Calculations on gaseous GaBr3(NHMe2) (name: tribromo(dimethylamine)gallium) with binary-encounter-Bethe (BEB) theory on G0W0 levels//ωB97X-D3(BJ) (remark: not checked against measurements) yield a ⟨σ_ion v⟩ for Maxwellian electrons at kT_e = 2 eV of 7.8e-16 m³/s, a ⟨σ_ion v⟩ for Maxwellian electrons at kT_e = 3 eV of 6.2e-15 m³/s, a ⟨σ_ion v⟩ for Maxwellian electrons at kT_e = 5 eV of 3.8e-14 m³/s and a ⟨σ_ion v⟩ for Maxwellian electrons at kT_e = 10 eV of 1.8e-13 m³/s.